formula; case; method; remark; electron affinity [eV]
SnS2; two-dimensional (2D) nanosheet, 180°-twisted bilayer, S-on-S stacking; PBE+D3(BJ); -; 5.27
PbBr2; sheet, two layers, parallel, Br over Pb; rev-vdW-DF2; -; 4.46
SbNbC2; two-dimensional (2D) nanosheet; SCAN; doubtful; 5.16
MgCl2; two-dimensional (2D) nanosheet, 2L, parallel, top-layer Cl over bottom-layer Mg; r²SCAN+D4; -; 1.79
WSeTe; two-dimensional (2D) nanosheet, 2L, θ = 0°, Se-over-hollow registry; optB86b-vdW; doubtful; 3.36
CdI2; two-dimensional (2D) nanosheet, 2L, parallel, top-layer I over bottom-layer Cd; revPBE+D3(BJ)+SOC; -; 3.85
InS; sheet, two layers, turned 180°, S over a hollow; LDA; -; 5.10
SbGaSe2S; two-dimensional (2D) nanosheet, 2L, parallel, top-layer Se over bottom-layer S; r²SCAN+rVV10; doubtful; 4.82
Hf2N2IBr; sheet, two layers, turned 180°, I over Hf; PBE+D3(BJ); doubtful; 4.74
MoSSe; two-dimensional (2D) nanosheet, 180°-twisted bilayer with S in the hollow position; LDA; doubtful; 3.89
SnSe2; two-dimensional (2D) nanosheet, untwisted bilayer, Se over a subsurface Se site of the other layer; r²SCAN; -; 5.28
WS2; sheet, two layers, parallel, S over W; PBE+D3(BJ); doubtful; 3.92
MoS2; sheet, two layers, turned 180°, S over Mo; rev-vdW-DF2; -; 4.46
Bi2PbTe4; two-dimensional (2D) nanosheet, untwisted bilayer, Te over a subsurface Te site of the other layer; r²SCAN+rVV10; -; 4.38
ZrAsBr; two-dimensional (2D) nanosheet; HSE06@PBE; doubtful; 3.17
PtO2; two-dimensional (2D) nanosheet, 180°-twisted bilayer, O-on-O stacking; PBE+D3(BJ); -; 5.39